Formula; Symmetry; Case; Functional; Remark; Result
4H-carborundum; P63mc, hexagonal; carbon-site gadolinium, 4H polytype, quasi-cubic (k) C site, charge +2, 1 unpaired electron, Gd relaxed off the site, no free-carrier scattering, 1e20 defects/cm³, averaged over directions; PBEsol (partly with r2SCAN force constants) + T-matrix and Boltzmann transport; "the same calculation in r2SCAN missed its lab check on dopants that give free carriers; the defect's scattering is probably a little low; leaves out scattering by the defect's spin or reorientation; may not be converged in the phonon mesh; from a small supercell, whose images affect the defect strongly; rough, as its distortion may be an artifact of one k-point"; lattice thermal conductivity κL at 300 K including only the force-constant perturbation of the defect 131 W/m-K
gallium mononitride; -; iron interstitial, charge +3, 5 unpaired electrons, no free-carrier scattering, 1e20 defects/cm³; PBEsol (partly with r2SCAN force constants) + T-matrix and Boltzmann transport; "the same calculation in r2SCAN missed its lab check on dopants that give free carriers; the defect's scattering is probably a little low; leaves out scattering by the defect's spin or reorientation"; "κL (⊥ c, 300 K) 98.8 W/m-K; phonon thermal conductivity parallel to the c-axis at T = 300 K 87.7 W/m-K"
zinc blende GeSi; -; silicon-site tungsten, ordered model, charge -1, 1 unpaired electron, no free-carrier scattering, 1e20 defects/cm³; HSE06 (partly with r2SCAN force constants) + T-matrix and Boltzmann transport; "the same calculation in r2SCAN missed its lab check on dopants that give free carriers; leaves out scattering by the defect's spin or reorientation; from a small supercell, whose images affect the defect strongly; the real, disordered material conducts heat much less well; the force constants are rough"; "phonon thermal conductivity at 300 K with the defect's mass mismatch but unchanged force constants 45.2 W/m-K; lattice thermal conductivity κL at 300 K including only the force-constant perturbation of the defect 54.4 W/m-K"